{"formula": "clean (0001) surface of ruthenium", "case": "F atom (bonded to C; F-C 1.38 Å; one of 2 alike) of intact adsorbed hexafluorobutadiene, coverage 0.99 per nm²", "xc": "r2SCAN ΔSCF on r2SCAN+rVV10 geometries", "remark": "not checked against measurements", "F 1s CLS w.r.t. C-bound F in C₄F₆(g) (heavy-neighbour distance 1.35 Å, adsorbate-free surface WF added) [eV]": -3.66, "initial-state part of the F 1s shift (relative to F bonded to C in gaseous C4F6, 1.35 Å from its heavy neighbour, after adding the adsorbate-free surface's work function) [eV]": -0.87, "final-state (screening) part of the F 1s shift (relative to F bonded to C in gaseous C4F6, 1.35 Å from its heavy neighbour, after adding the adsorbate-free surface's work function) [eV]": -2.79}